Simulation summary

LDA (VWN) run on Be2BiI (P3m1) finished: calculated bandgap energy = 0.00 eV
HSE06@PBE run on LaYAl2O6 (R32), ε_biax = -2.4% in the (0001) plane finished: calculated bandgap energy = 6.43 eV